DFT results

r2SCAN predicts that NbEuSr₂O₆ (P2₁/c, #14) has an E_form of -3.18 eV per atom.
r2SCAN predicts that BeAgTlF₄ (P2₁/m, #11) has an E_form of -2.42 eV per atom.
r²SCAN+U predicts that cobalt ultraphosphate (CoP₄O₁₁) (P1̄, #2) has an E_form of -2.23 eV per atom.
r2SCAN gives Hf2RhPt (Cmcm) an E_form of -1.06 eV per atom.
r2SCAN predicts that In₂Ir₂NiFeTi₂ (P4̄m2, #115) has an E_form of -0.45 eV per atom.
r2SCAN predicts that Ga₂Co₅Y₂ (R3̄m, #166) has an E_form of -0.26 eV per atom.
r²SCAN+rVV10 predicts that C6H14O9 (C2/c) has an E_form of -0.41 eV per atom.
r2SCAN predicts that KAsOF₄ (P2₁/c, #14) has an E_form of -2.44 eV per atom.